Within PBEsol, ZnMgK2F6 [Fm-3m] is found to have a theoretical bandgap energy of 5.58 eV.
ZnCdTe2 [Pmm2] (biaxially strained by +2% in the (001) plane, cell otherwise fixed) was studied in GW (G₀W₀@r2SCAN), where its theoretical bandgap energy equals 1.74 eV.